Simulation summary

## Co4Ga3Pb [R-3m]
MACE-MPA-0 (machine-learned potential) results
volume: 14 Å³ per atom